When polar o-HfO2 with 12.5% of the cations replaced by Sc and 3.12% of the O sites left vacant as compensation (ε = 0% (biaxial), (001) film, Hf28Sc4O62 SQS supercell, uniform P reversal, oxygen moving across the cation planes via a Pbcm structure) is calculated with r2SCAN+rVV10, the V_TS per cation is 32.61 Å³ and the calculated E_g (at the transition state) is 3.95 eV. When Al0.75Sc0.25N in the wurtzite structure with 2.08% of its cations and 2.08% of its nitrogen atoms removed to form compensating vacancies (stress-free, one Al35Sc12N47 SQS, most favourable unconstrained ferroelectric reversal path identified in a cell of 48 f.u.) is calculated with r2SCAN+rVV10, the V_TS per cation is 22.66 Å³, the c/a ratio in the transition-state geometry is 1.527 and the calculated E_g (at the transition state) is 2.01 eV. We ran r2SCAN+rVV10 on antipolar o-Hf0.25Zr0.75O2 (Pbca) with Si substituted at 3.12% of the cation sites (fully relaxed, single Zr24Hf7SiO64 SQS) and found that its volume per cation is 33.27 Å³. We ran r2SCAN+rVV10 on the polar Pca2₁ phase of HfO2 with 3.12 cat.% Si and 3.12 cat.% Sn (no applied stress, Hf30SiSnO64 quasirandom supercell (one configuration), homogeneous reversal via polar-spacer layer interchange) (remark: another path to the same state is lower) and found that its V_TS per cation is 34.74 Å³ and its calculated E_g (at the transition state) is 5.02 eV. When antipolar orthorhombic (Pbca) ZrO2 with uncompensated vacancies on 1.56% of the O sites (clamped to the polar phase's (111) plane at 0% biaxial strain, in its own lowest orientation, Zr32O63 cell) is calculated with r2SCAN+rVV10, the volume per cation is 33.68 Å³ and the average in-plane stress (positive = tensile, negative = compressive) is 0.9 GPa. When wurtzite GaN with Ca on 16.7% of the cation sites and Sn on 16.7% of the cation sites (stress-free, one quasi-random Ga32Ca8Sn8N48 cell, uniform polarization reversal through the layered hexagonal structure) is calculated with r2SCAN+rVV10, the V_TS per cation is 24.79 Å³, the c/a ratio in the transition-state geometry is 1.349 and the calculated E_g (at the transition state) is 0.80 eV. When polar orthorhombic (Pca21) HfO2 with C on 3.12% of the anion sites and compensating vacancies on 3.12% of the O sites (stress-free, Hf32C2O60 cell) is calculated with r2SCAN+rVV10, the volume per cation is 33.07 Å³ and the average anion off-centering along the polar direction, relative to the fluorite sites is 0.281 angstrom. When the antipolar Pbca polymorph of ZrO2 containing 3.12% scandium in its cation sublattice and 1.56% hydrogen in its anion sublattice (fully relaxed, single Zr31ScO63H SQS) is calculated with r2SCAN+rVV10, the volume per cation is 33.60 Å³. We ran r2SCAN+rVV10 on polar orthorhombic (Pca21) HfO2 with Sn on 6.25% of the cation sites (clamped to the polar phase's (001) plane at 0% biaxial strain, in its own lowest orientation, one quasi-random Hf30Sn2O64 cell) and found that its volume per cation is 33.12 Å³ and its average in-plane stress (positive = tensile, negative = compressive) is 0.0 GPa. We ran r2SCAN+rVV10 on the polar Pca2₁ phase of ZrO2 with 3.12 cat.% Mg and 6.25 cat.% Nb (fully relaxed, one Zr29Nb2MgO64 SQS, uniform switching through the tetragonal P4_2/nmc structure) and found that its V_TS per cation is 33.83 Å³ and its calculated E_g (at the transition state) is 3.76 eV. We ran r2SCAN+rVV10 on the polar Pca2₁ phase of Hf0.5Zr0.5O2 with 3.12 cat.% Mg and 3.12 cat.% W (fully relaxed, one Hf15Zr15MgWO64 SQS, uniform switching through the tetragonal P4_2/nmc structure) (remark: the tetragonal structure is no minimum here, so the path may pass by others) and found that its V_TS per cation is 33.49 Å³ and its calculated E_g (at the transition state) is 3.16 eV. We ran r2SCAN+rVV10 on planar-constrained hexagonal h-AlN with 8.33% of the cations replaced by Zn and 8.33% by Hf (wz (0001) in-plane lattice, ε_∥ = 0%, 1 SQS, Al40Zn4Hf4N48) and found that its volume per cation is 19.59 Å³, its ratio of lattice constants c/a is 1.431 and its average in-plane stress (positive = tensile, negative = compressive) is -28.5 GPa. We ran r2SCAN+rVV10 on antipolar o-Hf0.5Zr0.5O2 (Pbca) with Ti substituted at 12.5% of the cation sites (Hf14Zr14Ti4O64 SQS supercell, one configuration, matched to the polar phase's (111) plane at 0% biaxial strain, own lowest-energy orientation) and found that its volume per cation is 32.69 Å³ and its average in-plane stress (positive = tensile, negative = compressive) is 1.4 GPa. We ran r2SCAN+rVV10 on Ca and Hf co-doped wurtzite GaN (16.7% and 16.7% of cation sites, respectively) ((0001)-oriented film at 0% epitaxial strain, biaxial, one Ga32Ca8Hf8N48 special quasirandom structure, uniform switching through the hexagonal layered (h-BN-type) phase) and found that its V_TS per cation is 24.30 Å³, its c/a ratio in the transition-state geometry is 1.496 and its calculated E_g (at the transition state) is 1.87 eV. When layered hexagonal (held flat) ZnO with Si on 2.08% of the cation sites and compensating vacancies on 2.08% of the cation sites (stress-free, one quasi-random Zn46SiO48 cell) is calculated with r2SCAN+rVV10, the volume per cation is 22.29 Å³ and the ratio of lattice constants c/a is 1.299. We ran r2SCAN+rVV10 on zinc blende AlN with Li on 12.5% of the cation sites and Hf on 25% of the cation sites (stress-free, one quasi-random Al30Hf12Li6N48 cell) and found that its volume per cation is 23.32 Å³. When (Y, Ge)-codoped ZrO2 in the antipolar Pbca structure (12.5% and 6.25% cation substitution, respectively, with compensating vacancies at 3.12% of O sites) (fully relaxed, single Zr26Y4Ge2O62 SQS) is calculated with r2SCAN+rVV10, the volume per cation is 34.15 Å³. When zb-Zn0.67Mg0.33O:Y with Y on 12.5% of cation sites and compensating cation vacancies on 6.25% (fully relaxed, single Zn23Mg16Y6O48 SQS) is calculated with r2SCAN+rVV10, the volume per cation is 24.05 Å³. We ran r2SCAN+rVV10 on polar orthorhombic (Pca21) HfO2 with Be on 3.12% of the cation sites and compensating vacancies on 1.56% of the O sites ((111) film at +2% biaxial strain, one quasi-random Hf31BeO63 cell, uniform polarization reversal through the tetragonal structure) (remark: the tetragonal structure is distorted) and found that its V_TS per cation is 33.69 Å³ and its calculated E_g (at the transition state) is 4.64 eV. When rock salt GaN with Li on 8.33% of the cation sites and Hf on 16.7% of the cation sites (stress-free, one quasi-random Ga36Hf8Li4N48 cell) is calculated with r2SCAN+rVV10, the volume per cation is 19.82 Å³. We ran r2SCAN+rVV10 on the polar Pca2₁ phase of ZrO2 with 3.12 cat.% Sr and 6.25 cat.% Nb (no applied stress, Zr29Nb2SrO64 quasirandom supercell (one configuration), homogeneous reversal via polar-spacer layer interchange) and found that its V_TS per cation is 34.20 Å³ and its calculated E_g (at the transition state) is 3.72 eV. We ran r2SCAN+rVV10 on NaCl-type AlN with 25% Ca and 25% Sn substitution on the cation sublattice (fully relaxed, single Al24Ca12Sn12N48 SQS) and found that its volume per cation is 21.91 Å³. We ran r2SCAN+rVV10 on Li and Y co-doped wurtzite ZnO (8.33% and 8.33% of cation sites, respectively) (fully relaxed, single Zn40Li4Y4O48 SQS) and found that its volume per cation is 23.97 Å³, its ratio of lattice constants c/a is 1.567 and its mean dimensionless internal parameter, u is 0.3903. When planar-constrained hexagonal h-GaN with 2.08% of the cations replaced by Li and 4.17% by Hf (fully relaxed, single Ga45Hf2LiN48 SQS) is calculated with r2SCAN+rVV10, the volume per cation is 22.42 Å³ and the ratio of lattice constants c/a is 1.415. When polar o-ZrO2 with 12.5% of the cations replaced by Y and 3.12% of the O sites left vacant as compensation ((001) film, equibiaxial strain -2%, one SQS realization, cell contents Zr28Y4O62) is calculated with r2SCAN+rVV10 (remark: a more distorted form of the stress-free polar phase is lower), the volume per cation is 33.81 Å³, the average anion off-centering along the polar direction, relative to the fluorite sites is 0.237 angstrom and the average in-plane stress (positive = tensile, negative = compressive) is -8.8 GPa. When sphalerite-type Al0.75Sc0.25N with Mg and Hf occupying 8.33% and 8.33% of the cation sublattice, respectively (fully relaxed, single Al28Sc12Hf4Mg4N48 SQS) is calculated with r2SCAN+rVV10, the volume per cation is 23.77 Å³. When planar-constrained hexagonal h-AlN with 16.7% of the cations replaced by Zn and 16.7% by Ti (wz (0001) in-plane lattice, ε_∥ = +3%, 1 SQS, Al32Zn8Ti8N48) is calculated with r2SCAN+rVV10, the volume per cation is 20.03 Å³, the ratio of lattice constants c/a is 1.337 and the average in-plane stress (positive = tensile, negative = compressive) is -11.2 GPa. When Ba-doped antipolar orthorhombic Pbca Hf0.25Zr0.75O2 with 6.25% Ba on the cation sites and 3.12% charge-compensating O vacancies on the O sites (fully relaxed, single Zr23Hf7Ba2O62 SQS) is calculated with r2SCAN+rVV10, the volume per cation is 34.16 Å³. We ran r2SCAN+rVV10 on tetragonal (P42/nmc) Hf0.5Zr0.5O2:Al,Cl with Al at a cation-site fraction of 6.25% and Cl at an anion-site fraction of 3.12% (fully relaxed, single Hf15Zr15Al2O62Cl2 SQS) and found that its volume per cation is 33.95 Å³. We ran r2SCAN+rVV10 on Zn and Hf co-doped wurtzite AlN (16.7% and 16.7% of cation sites, respectively) ((0001) film, biaxial strain ε = 0%, one Al32Zn8Hf8N48 quasirandom cell, lowest-lying unconstrained +P to −P path found, 48 f.u.) and found that its V_TS per cation is 22.79 Å³, its c/a ratio in the transition-state geometry is 1.586 and its calculated E_g (at the transition state) is 2.24 eV. When Ga and Y co-doped wurtzite AlN (16.7% and 16.7% of cation sites, respectively) (stress-free, one Al32Ga8Y8N48 SQS, most favourable unconstrained ferroelectric reversal path identified in a cell of 48 f.u.) is calculated with r2SCAN+rVV10, the V_TS per cation is 23.70 Å³, the c/a ratio in the transition-state geometry is 1.616 and the calculated E_g (at the transition state) is 3.01 eV. We ran r2SCAN+rVV10 on the polar Pca2₁ phase of HfO2 with 6.25 cat.% Sr and 12.5 cat.% Nb (no applied stress, Hf26Nb4Sr2O64 quasirandom supercell (one configuration), homogeneous reversal via polar-spacer layer interchange) and found that its V_TS per cation is 35.54 Å³ and its calculated E_g (at the transition state) is 3.61 eV.